formula	system	functional	mean Al–O distance (defect Al to 3 O neighbours) [Å]	d(N–Al) at the defect [Å]
cubic yttrium(III) oxide	Al-N pair (Al_Y–N_O), q = -1, point group C1	HSE06 at r2SCAN's lattice	1.898	1.920